Computed values

formula & symmetry & functional & result \\
\hline
tetragonal K₂NbO₃F & I4mm & r2SCAN+rVV10 & volume 15 Å³/atom \\
rhombohedral Pr₅Th₃S₆ & R-3m & r2SCAN+rVV10 & density 7.10 g/cm³; energy above competing phases 161 meV/atom; states at Fermi level 0.93 per eV per atom \\